We ran PBEsol on ordered Hf$_{0.5}$Zr$_{0.5}$O$_2$ (#115) (uniaxial strain ∥ [110]: +2%) and found that its cell volume per atom is 11 A^3/atom.